DFT results

Formula, Symmetry, Case, Functional, Remark, Highest zone-center phonon frequency [cm⁻¹]
hexagonal WTiMo2S8, P-6m2, -, GFN1-xTB (tight binding), doubtful: it relaxed to a cell whose proportions differ from the given one's by over 8%; without LO-TO splitting, 439
Ni3Sn-type Ti3In, -, -, HSE, without LO-TO splitting, 284
trigonal HfNbMoN3, P312, -, HSE, without LO-TO splitting, 609
cubic TiMn2Ga, Fm-3m, -1.2% equibiaxial strain in (001), MACE-MPA-0 (machine-learned potential), without LO-TO splitting, 251
trigonal Mg3Hg3Se5Te, P3m1, -, GGA-PBEsol, without LO-TO splitting, 292
trigonal Hf2SnSSe5, P3m1, "uniaxially strained by +2.4% along [11-20], zero transverse strain", HSE06+D3(BJ), without LO-TO splitting, 306
Al4P3As, Amm2, -4.5% biaxial strain in the (010) plane, r²SCAN, without LO-TO splitting, 471
orthorhombic W2NbSi6, Fmmm, -, PET-OMAD-S (machine-learned potential), without LO-TO splitting, 397
α-Ta2C, P-3m1, -, GGA-PBEsol, without LO-TO splitting, 667
Al6PAs4Sb, P3m1, on the lattice of Ga6PAs4Sb, r²SCAN, without LO-TO splitting, 440
cubic MgLaYAl, F-43m, -, HSE, without LO-TO splitting, 219
ScZrAl4, F-43m, -, HSE, without LO-TO splitting, 480
cubic KBaSb, F-43m, -, r²SCAN, without LO-TO splitting, 118
tetragonal FeAlGe, P4/nmm, +6.75% shear deformation between [110] and [001], r²SCAN, without LO-TO splitting, 367
AlGaTa2O8, Cm, -, GGA-PBEsol, without LO-TO splitting, 931
rhombohedral Ge3Si5, R3m, under uniaxial strain of -1.6% in the [0001] direction, GFN1-xTB (tight binding), without LO-TO splitting, 443